{"compound": "gas-phase DEA pathway of SiCl3(NH3) with SiCl3⁻ as the ionic fragment and NH3 as the neutral fragment", "method": "CCSD(T)//ωB97X-D3(BJ)", "remark": "not checked against measurements", "thermodynamic threshold energy at 0 K [eV]": -2.65}